Relaxed structures from a DFT study of an N vacancy near the interface of amorphous Al2O3 on amorphous Si3N4

They can include metastable forms and reference structures, such as a clean host or a free molecule. Learned potentials proposed many of the starting structures, and made any amorphous part.

A periodic cell (Al52N71O78Si54, charge +4, net moment 1 μB), relaxed in r2SCAN:
255
Lattice="11 0 0 0 11 0 0 0 22.616" pbc="T T T"
Si 0.797 6.221 0.123
Si 5.678 1.158 0.244
O 0.006 4.774 0.234
N 6.487 2.695 0.263
N 10.663 1.942 0.374
N 4.451 4.914 0.351
O 10.99 7.57 0.528
N 0.09 10.296 0.459
Si 10.091 8.92 0.679
Si 5.932 4.254 0.767
Al 8.662 2.385 0.947
N 2.152 3.239 0.878
Al 1.945 9.988 0.898
O 8.493 0.572 1.102
Si 3.01 1.781 1.223
N 2.109 6.035 1.193
Si 3.067 4.632 1.312
Si 3.206 7.314 1.315
N 6.717 9.169 1.3
Si 0.034 0.695 1.512
N 8.82 6.01 1.667
N 5.914 0.507 1.822
N 1.78 0.662 1.896
N 2.459 8.659 2.002
Si 7.396 10.703 1.988
N 9.439 9.006 2.232
Si 6.077 8.049 2.304
N 6.385 4.751 2.354
N 3.941 1.99 2.645
N 4.525 7.272 2.624
Si 8.822 7.433 2.64
N 8.79 3.167 2.683
Si 8.138 4.754 2.665
N 3.603 4.586 3.034
N 10.608 0.492 3.139
Si 4.861 0.645 3.118
Si 5.072 5.416 3.288
N 7.183 7.371 3.292
Si 3.325 8.755 3.439
Si 9.589 10.143 3.574
N 7.963 10.717 3.619
Si 1.19 0.939 3.714
N 3.822 10.361 3.709
Si 3.31 3.055 3.808
N 1.642 2.571 3.981
N 9.583 7.246 4.084
N 0.51 5.039 4.285
Si 8.875 3.111 4.444
N 5.685 0.905 4.535
N 8.475 4.989 4.451
N 5.729 5.625 4.838
Si 10.169 5.863 4.771
Si 7.271 6.401 4.75
Si 7.24 0.486 4.986
Si 0.73 3.577 5.065
N 2.8 8.604 5.062
N 10.08 9.53 5.08
N 1.418 0.026 5.166
N 7.749 2.205 5.32
Si 3.035 10.373 5.32
N 4.01 2.857 5.376
N 10.253 2.863 5.505
Si 9.366 8.047 5.667
Si 4.931 1.473 5.917
N 7.64 7.53 5.939
Si 0.086 10.422 6.151
N 10.264 6.698 6.27
N 7.269 10.357 6.314
N 3.865 0.273 6.511
Si 5.246 5.533 6.495
Si 2.991 7.772 6.519
N 1.509 3.738 6.585
N 4.695 7.225 6.726
Si 7.241 2.922 6.844
Si 3.194 3.459 6.76
N 9.927 0.513 6.904
N 3.821 4.957 7.111
Si 7.216 8.71 7.08
N 6.081 1.679 7.181
Si 10.096 2.177 7.183
N 6.342 4.397 7.291
N 1.889 6.686 7.268
Si 8.52 10.718 7.448
N 8.912 8.984 7.5
N 0.576 9.43 7.468
Si 0.212 6.501 7.614
N 8.682 2.857 7.844
N 3.268 8.978 7.792
N 3.541 2.495 8.12
Si 3.58 0.787 8.162
Si 4.622 7.999 8.25
Si 0.879 3.947 8.258
Si 2.971 5.829 8.331
N 0.303 2.375 8.492
N 10.71 5.104 8.539
N 6.255 8.439 8.542
Si 10.272 8.91 8.512
Si 1.901 9.645 8.574
N 2.079 0.322 8.743
Si 6.333 1.088 8.803
N 7.723 0.039 8.947
N 10.759 7.431 8.958
Si 6.107 4.052 9.094
N 2.196 4.567 9.134
N 4.825 0.438 9.315
N 3.873 6.891 9.399
Si 8.354 3.233 9.524
N 6.764 2.52 9.579
Si 3.328 3.388 9.631
N 7.572 4.798 9.616
Si 1.247 1.497 9.699
N 9.991 9.865 9.838
N 4.714 4.301 10.014
Si 10.604 6.134 9.997
N 1.667 9.158 10.208
Si 6.251 8.446 10.291
Si 8.457 10.341 10.381
N 2.403 2.394 10.633
Al 3.115 8.126 10.718
N 9.425 3.081 10.842
O 6.337 6.757 10.831
N 4.752 9.106 10.818
Si 7.717 5.771 10.916
O 9.223 6.33 10.901
Si 0.339 10.02 10.913
Si 4.626 10.851 10.921
N 0.338 0.808 10.994
Al 4.62 5.797 11.092
O 0.756 5.997 11.082
N 7.542 9.072 11.163
N 8.7 0.439 11.626
Si 9.901 1.595 11.576
O 3.292 0.075 11.922
O 3.481 6.914 11.96
N 5.705 0.472 12.084
Al 2.681 1.733 12.341
O 10.928 9.463 12.325
O 7.715 5.004 12.441
Al 9.237 3.974 12.478
Al 7.382 0.326 12.844
O 5.003 5.139 12.795
Al 0.958 5.818 12.785
Al 7.303 8.479 12.955
O 3.998 2.777 13.068
O 9.848 2.311 13.198
O 2.006 4.456 13.344
O 10.58 4.721 13.263
Al 5.379 1.792 13.411
Al 4.727 10.28 13.373
Al 4.298 7.309 13.507
O 6.157 7.259 13.457
O 1.443 1.713 13.715
O 1.193 7.195 13.738
Al 9.93 9.716 13.656
Al 6.497 5.505 13.813
O 8.867 8.265 13.787
O 7.117 1.804 13.881
Al 0.655 3.381 13.923
Al 3.698 4.408 13.933
O 3.915 8.912 13.939
O 6.608 9.873 13.851
O 8.745 10.908 14.22
O 4.49 0.629 14.467
Al 8.805 1.711 14.826
O 3.836 6.178 14.784
O 0.278 9.88 14.814
Al 0.983 0.545 15.042
Al 0.876 8.223 15.013
O 5.935 4.269 15.148
O 7.841 5.969 15.086
Al 8.799 7.421 15.374
O 8.731 3.432 15.482
Al 7.437 10.267 15.514
O 3.359 3.679 15.648
O 10.489 1.255 15.721
O 0.53 3.588 15.701
O 10.507 7.415 15.948
O 2.31 0.137 16.115
Al 4.23 0.261 16.182
Al 7.436 4.567 16.175
Al 3.082 6.78 16.226
O 2.166 8.293 16.216
O 8.056 8.763 16.306
O 8.138 0.868 16.411
O 6.004 10.686 16.428
Al 4.915 3.455 16.484
Al 10.037 3.596 16.648
O 1.747 5.692 16.62
Al 1.959 3.938 16.689
O 4.846 1.76 16.898
Al 0.152 6.306 17.161
Al 9.852 0.821 17.345
Al 6.582 1.302 17.267
Al 2.292 9.731 17.275
O 6.802 3.19 17.365
O 9.748 5.214 17.376
O 6.766 5.685 17.573
O 3.939 10.132 17.616
O 4.108 6.863 17.662
O 9.55 2.503 17.966
O 4.516 4.166 18.076
Al 8.126 8.951 18.147
O 9.45 10.205 18.087
Al 5.807 6.989 18.212
O 1.466 3.44 18.332
O 6.312 8.634 18.337
O 0.415 0.802 18.399
O 1.261 9.277 18.602
Al 6.269 4.321 18.726
Al 5.35 10.129 18.66
O 6.649 0.408 18.848
O 0.738 6.456 18.811
O 8.877 7.49 18.854
Al 9.145 5.779 19.33
Al 3.587 6.283 19.285
Al 10.876 10.268 19.253
Al 1.431 1.924 19.407
Al 9.143 3.168 19.511
Al 3.95 3.409 19.616
O 7.853 4.484 19.626
O 3.218 1.822 19.732
O 10.285 4.471 19.799
O 5.301 6.181 19.841
Al 1.191 7.846 19.848
Al 1.049 4.816 19.88
O 2.895 4.84 19.973
O 3.006 7.772 20.031
O 5.624 3.459 20.216
O 7.858 9.482 20.228
O 4.43 10.223 20.209
Al 7.82 0.338 20.278
O 9.708 0.259 20.45
O 8.062 2.109 20.4
O 10.783 8.806 20.432
Al 9.129 8.189 20.602
O 1.372 0.58 20.768
O 1.013 3.18 20.942
Al 3.239 0.401 20.986
O 9.049 6.459 21.085
Al 7.136 3.416 21.219
O 1.081 6.336 21.156
Al 4.01 8.764 21.195
O 5.822 8.125 21.436
Al 10.866 0.544 21.656
Al 5.301 6.355 21.73
O 6.595 0.139 21.813
Al 6.999 9.308 21.989
O 2.825 9.832 22.033
O 6.776 5.305 22.244
O 8.683 3.733 22.321
O 8.795 8.777 22.317
Al 8.716 5.484 22.504
O 3.903 7.446 22.49
N 3.983 1.214 22.55
Si 0.699 3.295 22.558

A periodic cell (Al52N71O78Si54, charge +3), relaxed in r2SCAN:
255
Lattice="11 0 0 0 11 0 0 0 22.616" pbc="T T T"
Si 0.792 6.224 0.131
O 0.003 4.776 0.23
Si 5.674 1.156 0.251
N 6.474 2.695 0.261
N 4.443 4.918 0.346
N 10.666 1.943 0.38
O 10.983 7.576 0.527
N 0.089 10.299 0.464
Si 10.084 8.926 0.686
Si 5.921 4.253 0.771
N 2.154 3.242 0.875
Al 1.946 9.992 0.905
Al 8.664 2.388 0.963
O 8.484 0.574 1.095
Si 3.011 1.783 1.231
N 2.11 6.041 1.188
Si 3.062 4.635 1.321
Si 3.207 7.318 1.323
N 6.711 9.165 1.304
Si 0.047 0.699 1.523
N 8.8 6.016 1.657
N 5.912 0.501 1.823
N 1.786 0.661 1.894
N 2.458 8.663 2.005
Si 7.398 10.702 1.994
N 9.42 9.016 2.229
N 6.376 4.757 2.349
Si 6.08 8.045 2.317
N 3.953 1.999 2.641
N 4.523 7.278 2.628
Si 8.82 7.429 2.641
N 8.775 3.167 2.681
Si 8.134 4.756 2.674
N 3.601 4.585 3.033
N 10.613 0.488 3.144
Si 4.863 0.65 3.124
Si 5.069 5.409 3.298
N 7.185 7.371 3.305
Si 3.327 8.76 3.445
Si 9.586 10.145 3.582
N 7.963 10.725 3.622
Si 1.187 0.948 3.742
N 3.819 10.368 3.712
Si 3.307 3.051 3.817
N 1.661 2.557 3.995
N 0.446 4.969 4.141
N 9.613 7.249 4.063
N 8.449 4.996 4.443
N 5.687 0.908 4.54
Si 8.896 3.137 4.451
Si 10.25 5.87 4.727
N 5.721 5.625 4.842
Si 7.276 6.379 4.76
Si 7.245 0.501 4.994
Si 0.729 3.625 5.046
N 2.807 8.605 5.067
N 10.075 9.527 5.085
N 1.413 0.013 5.176
N 7.76 2.214 5.313
Si 3.035 10.377 5.327
N 4.023 2.872 5.38
N 10.264 2.862 5.512
Si 9.382 8.022 5.647
Si 4.934 1.487 5.922
N 7.655 7.52 5.938
N 10.293 6.697 6.246
Si 0.083 10.415 6.161
N 7.278 10.354 6.313
N 3.866 0.282 6.51
Si 5.247 5.522 6.502
Si 2.997 7.768 6.523
N 1.512 3.752 6.573
N 4.703 7.228 6.723
Si 7.254 2.921 6.837
Si 3.179 3.472 6.759
N 9.932 0.51 6.911
N 3.833 4.96 7.127
Si 7.231 8.707 7.072
N 6.099 1.673 7.175
Si 10.113 2.178 7.183
N 6.355 4.391 7.285
N 1.893 6.697 7.283
N 8.911 8.988 7.516
N 0.58 9.425 7.476
Si 8.524 10.717 7.451
Si 0.212 6.492 7.606
N 8.688 2.846 7.846
N 3.278 8.979 7.794
N 3.548 2.499 8.121
Si 3.575 0.798 8.16
Si 0.895 3.936 8.225
Si 4.631 7.996 8.243
Si 2.974 5.824 8.329
N 0.298 2.374 8.507
N 10.72 5.093 8.531
N 6.262 8.439 8.541
Si 10.274 8.903 8.515
Si 1.908 9.643 8.576
N 2.083 0.316 8.748
Si 6.337 1.089 8.796
N 7.73 0.043 8.956
N 10.747 7.419 8.954
Si 6.105 4.048 9.083
N 2.197 4.567 9.137
N 4.83 0.433 9.307
N 3.884 6.891 9.401
Si 8.356 3.226 9.516
N 6.764 2.518 9.58
Si 3.331 3.388 9.621
N 7.572 4.792 9.614
Si 1.248 1.502 9.69
N 10.002 9.86 9.845
N 4.721 4.298 10.02
Si 10.611 6.114 9.984
N 1.674 9.15 10.211
Si 6.259 8.446 10.286
Si 8.468 10.338 10.38
N 2.413 2.389 10.632
Al 3.124 8.125 10.709
N 9.416 3.069 10.846
O 6.345 6.758 10.835
N 4.764 9.108 10.834
Si 7.719 5.764 10.911
O 9.234 6.3 10.909
Si 0.351 10.017 10.915
Si 4.636 10.854 10.91
N 0.351 0.807 11.002
Al 4.619 5.8 11.078
O 0.757 5.995 11.082
N 7.549 9.07 11.161
N 8.719 0.422 11.643
Si 9.911 1.59 11.576
O 3.307 0.067 11.936
O 3.482 6.917 11.96
N 5.711 0.481 12.076
Al 2.679 1.731 12.333
O 10.948 9.459 12.332
O 7.71 5 12.444
Al 9.238 3.978 12.465
Al 7.381 0.325 12.841
O 4.998 5.144 12.798
Al 0.955 5.817 12.781
Al 7.302 8.48 12.948
O 3.996 2.776 13.073
O 9.857 2.314 13.204
O 2 4.454 13.346
O 10.575 4.724 13.264
Al 4.706 10.281 13.349
Al 5.38 1.79 13.405
Al 4.301 7.307 13.505
O 6.16 7.259 13.462
Al 9.928 9.725 13.643
O 1.446 1.712 13.719
O 1.191 7.185 13.75
Al 6.497 5.503 13.808
O 8.867 8.272 13.787
O 6.609 9.875 13.844
O 7.117 1.803 13.884
Al 0.645 3.377 13.918
Al 3.693 4.408 13.926
O 3.92 8.909 13.948
O 8.745 10.91 14.231
O 4.491 0.624 14.46
Al 8.804 1.714 14.825
O 3.833 6.18 14.785
O 0.271 9.884 14.815
Al 0.98 0.546 15.042
Al 0.867 8.226 15.011
O 5.935 4.271 15.149
O 7.841 5.971 15.089
Al 8.795 7.428 15.373
O 8.729 3.432 15.488
Al 7.436 10.267 15.508
O 3.356 3.682 15.649
O 10.489 1.258 15.727
O 0.526 3.589 15.699
O 10.501 7.419 15.953
O 2.308 0.137 16.114
Al 4.232 0.255 16.173
Al 7.433 4.569 16.175
Al 3.075 6.782 16.222
O 2.157 8.295 16.219
O 8.052 8.766 16.31
O 8.137 0.871 16.416
O 6.005 10.687 16.423
Al 4.912 3.455 16.481
O 1.742 5.693 16.621
Al 10.036 3.596 16.651
Al 1.955 3.939 16.687
O 4.843 1.758 16.892
Al 0.148 6.309 17.163
Al 9.847 0.824 17.348
Al 6.578 1.3 17.265
Al 2.289 9.733 17.276
O 6.796 3.188 17.365
O 9.747 5.215 17.377
O 6.758 5.684 17.572
O 3.939 10.13 17.611
O 4.1 6.863 17.661
O 9.548 2.506 17.972
O 4.511 4.163 18.075
O 9.45 10.207 18.09
Al 5.799 6.987 18.213
Al 8.12 8.956 18.155
O 1.462 3.439 18.33
O 6.305 8.633 18.336
O 0.411 0.806 18.402
O 1.262 9.284 18.608
Al 6.264 4.318 18.725
Al 5.343 10.128 18.664
O 6.642 0.406 18.847
O 0.737 6.46 18.812
O 8.872 7.49 18.854
Al 9.136 5.781 19.334
Al 3.58 6.285 19.285
Al 10.875 10.274 19.26
Al 1.424 1.929 19.413
Al 9.136 3.17 19.517
Al 3.944 3.41 19.617
O 7.848 4.486 19.622
O 3.211 1.823 19.735
O 10.28 4.475 19.799
O 5.294 6.181 19.84
Al 1.042 4.822 19.89
Al 1.187 7.849 19.854
O 2.888 4.842 19.971
O 3.003 7.773 20.034
O 5.619 3.458 20.213
O 7.856 9.482 20.218
O 4.421 10.223 20.208
Al 7.812 0.338 20.284
O 8.048 2.11 20.393
O 10.777 8.808 20.43
O 9.703 0.263 20.456
Al 9.124 8.191 20.605
O 1.363 0.581 20.768
O 1.007 3.183 20.943
Al 3.231 0.402 20.993
O 9.039 6.459 21.085
Al 7.128 3.416 21.227
O 1.073 6.341 21.16
Al 4.007 8.764 21.2
O 5.822 8.125 21.43
Al 10.859 0.546 21.668
Al 5.293 6.352 21.737
O 6.59 0.135 21.811
Al 6.994 9.305 22.002
O 2.816 9.831 22.031
O 6.768 5.294 22.233
O 8.68 3.727 22.315
O 8.793 8.786 22.313
Al 8.707 5.479 22.507
O 3.905 7.453 22.495
N 3.979 1.212 22.551
Si 0.698 3.297 22.567

A periodic cell (Al52N71O78Si54, net moment 1 μB), relaxed in r2SCAN:
255
Lattice="11 0 0 0 11 0 0 0 22.616" pbc="T T T"
Si 0.857 6.231 0.148
Si 5.818 1.146 0.168
N 6.583 2.689 0.198
O 0.077 4.774 0.229
N 4.49 4.844 0.277
N 10.716 1.934 0.409
O 10.977 7.546 0.513
N 0.14 10.239 0.454
Si 5.967 4.208 0.745
Si 10.108 8.917 0.718
N 2.247 3.265 0.785
Al 2.061 9.949 0.776
Al 8.8 2.356 0.956
O 8.596 0.543 1.114
Si 3.161 1.789 1.064
N 2.177 6.093 1.186
Si 3.11 4.655 1.303
N 1.968 0.663 1.361
Si 3.35 7.331 1.369
Si 0.297 0.671 1.517
N 6.741 9.183 1.471
N 8.73 6.043 1.67
N 6.062 0.617 1.773
N 2.752 8.79 1.984
Si 7.472 10.708 2.019
N 6.404 4.657 2.331
N 4.724 6.949 2.326
N 9.437 9.007 2.256
N 4.031 2.1 2.507
Si 8.628 7.487 2.641
N 8.819 3.154 2.676
Si 8.118 4.73 2.665
Si 5.752 8.347 2.667
Si 5.563 1.602 3.038
N 3.592 4.593 3.03
N 10.933 0.305 3.142
Si 5.078 5.456 3.177
N 7.074 7.497 3.398
Si 3.537 9.334 3.441
Si 9.699 10.139 3.589
Si 3.292 3.033 3.739
N 8.093 10.807 3.65
N 2.918 10.91 3.869
Si 1.411 0.772 4.001
N 1.665 2.479 3.958
N 9.509 7.205 4.029
N 0.356 4.891 4.107
Si 8.851 3.095 4.439
N 8.413 4.966 4.444
N 5.609 0.654 4.502
Si 10.168 5.811 4.676
Si 7.224 6.413 4.736
N 5.685 5.63 4.796
Si 7.22 0.408 5.008
Si 0.693 3.535 4.973
N 2.933 8.78 5.088
N 10.043 9.498 5.154
N 7.678 2.179 5.301
N 4.027 2.785 5.332
N 10.22 2.785 5.502
Si 2.769 10.465 5.537
N 1.208 0.207 5.647
Si 9.355 7.96 5.579
Si 4.893 1.359 5.874
N 7.662 7.437 6.021
N 10.293 6.677 6.195
Si 10.913 10.413 6.337
Si 5.208 5.508 6.433
N 7.201 10.28 6.354
N 1.5 3.705 6.503
Si 3.02 7.827 6.469
N 3.831 0.26 6.609
Si 3.174 3.425 6.693
N 4.685 7.215 6.748
Si 7.179 2.892 6.816
N 9.754 0.489 7.035
N 3.789 4.94 7.054
Si 7.201 8.632 7.106
N 6.045 1.628 7.179
Si 10.036 2.153 7.174
N 1.88 6.736 7.22
N 6.29 4.369 7.269
Si 8.38 10.674 7.544
Si 0.2 6.5 7.561
N 0.469 9.419 7.614
N 8.802 8.983 7.678
N 8.624 2.865 7.83
N 3.224 8.963 7.852
N 3.499 2.51 8.124
Si 0.878 3.91 8.13
Si 3.538 0.815 8.204
Si 2.942 5.826 8.248
Si 4.582 7.977 8.265
N 0.257 2.365 8.473
N 10.7 5.065 8.457
N 6.207 8.411 8.586
Si 10.185 8.852 8.615
Si 1.85 9.633 8.625
N 2.059 0.305 8.814
Si 6.27 1.101 8.821
N 7.629 0.039 9.047
Si 6.042 4.054 9.049
N 10.715 7.361 8.962
N 2.151 4.583 9.069
N 4.777 0.462 9.368
N 3.832 6.861 9.407
Si 8.296 3.237 9.488
N 6.706 2.537 9.579
Si 3.266 3.413 9.595
N 7.508 4.806 9.594
Si 1.194 1.517 9.675
Si 10.596 6.028 9.942
N 4.669 4.291 10.017
N 9.931 9.775 9.976
Si 6.207 8.437 10.317
N 1.623 9.138 10.267
Si 8.402 10.325 10.436
N 2.341 2.433 10.63
Al 3.077 8.106 10.707
N 9.361 3.076 10.826
Si 7.677 5.749 10.905
O 9.224 6.206 10.909
O 6.304 6.747 10.863
N 4.712 9.097 10.867
Si 4.592 10.845 10.941
N 0.285 0.822 10.975
Si 0.317 10.031 10.958
Al 4.573 5.793 11.056
O 0.727 5.913 11.065
N 7.49 9.053 11.217
Si 9.857 1.599 11.563
N 8.666 0.437 11.669
O 3.265 0.093 11.945
O 3.44 6.898 11.964
N 5.683 0.446 12.115
Al 2.652 1.753 12.312
Al 9.23 4.005 12.432
O 7.678 4.99 12.447
O 0.001 9.574 12.433
O 4.976 5.154 12.805
Al 0.941 5.81 12.767
Al 7.357 0.312 12.881
Al 7.297 8.469 12.991
O 3.983 2.771 13.076
O 9.835 2.331 13.188
O 1.986 4.449 13.347
O 10.561 4.726 13.265
Al 5.354 1.773 13.421
Al 4.717 10.258 13.384
O 6.152 7.25 13.491
Al 4.292 7.28 13.493
O 1.432 1.706 13.708
O 1.146 7.2 13.716
Al 9.934 9.727 13.714
Al 6.492 5.495 13.82
O 8.877 8.269 13.807
O 7.091 1.795 13.908
Al 0.624 3.367 13.907
Al 3.678 4.406 13.93
O 3.915 8.883 13.943
O 6.608 9.861 13.894
O 8.74 10.913 14.248
O 4.485 0.607 14.481
Al 8.8 1.717 14.833
O 3.812 6.171 14.78
O 0.268 9.869 14.897
Al 0.991 0.541 15.047
Al 0.881 8.207 15.025
O 7.862 5.975 15.085
O 5.958 4.285 15.159
Al 8.816 7.425 15.405
O 8.746 3.427 15.484
Al 7.458 10.269 15.556
O 10.496 1.267 15.707
O 0.551 3.571 15.682
O 3.382 3.682 15.652
O 10.525 7.404 15.962
O 2.328 0.14 16.108
Al 4.248 0.268 16.197
Al 7.472 4.578 16.189
Al 3.094 6.77 16.24
O 2.19 8.289 16.207
O 8.095 8.775 16.328
O 8.155 0.876 16.423
Al 4.942 3.471 16.498
O 6.021 10.693 16.451
Al 10.065 3.577 16.645
O 1.746 5.688 16.592
Al 1.969 3.936 16.683
O 4.875 1.771 16.888
Al 0.157 6.294 17.186
Al 6.612 1.319 17.292
O 9.772 5.189 17.33
Al 2.315 9.729 17.272
Al 9.905 0.816 17.35
O 6.82 3.199 17.362
O 6.795 5.681 17.565
O 4.149 6.827 17.643
O 3.967 10.121 17.593
O 9.582 2.496 17.968
O 9.561 10.196 18.037
O 4.539 4.166 18.088
Al 5.842 6.981 18.223
Al 8.202 8.961 18.212
O 1.478 3.436 18.308
O 6.351 8.616 18.294
O 0.47 0.815 18.361
O 1.314 9.281 18.606
Al 5.412 10.114 18.619
Al 6.297 4.333 18.742
O 6.693 0.407 18.843
O 0.801 6.45 18.804
O 8.953 7.442 18.814
Al 3.644 6.24 19.286
Al 10.949 10.292 19.279
Al 1.456 1.927 19.414
Al 9.157 5.78 19.39
Al 9.2 3.155 19.531
Al 3.999 3.384 19.65
O 7.897 4.471 19.611
O 3.248 1.804 19.678
O 10.323 4.489 19.772
O 5.357 6.17 19.833
Al 1.082 4.827 19.917
Al 1.248 7.836 19.861
O 2.928 4.81 19.973
O 3.066 7.747 19.964
O 8.011 9.466 20.033
O 5.683 3.432 20.189
O 4.516 10.185 20.152
Al 7.887 0.286 20.293
O 8.102 2.087 20.373
O 10.829 8.79 20.413
O 9.781 0.268 20.456
Al 9.168 8.202 20.611
O 1.395 0.55 20.707
Al 3.308 0.362 20.942
O 1.017 3.162 20.915
O 9.058 6.469 21.097
Al 7.208 3.423 21.216
O 1.119 6.341 21.156
Al 4.086 8.719 21.15
O 5.916 8.11 21.469
Al 10.93 0.517 21.704
O 6.727 0.049 21.793
Al 5.318 6.34 21.834
O 2.86 9.785 21.869
O 6.819 5.267 22.201
O 8.775 3.739 22.283
O 8.809 8.812 22.303
Al 6.993 9.24 22.27
N 4.165 1.233 22.387
O 3.9 7.422 22.42
Al 8.708 5.492 22.533
Si 0.758 3.282 22.571
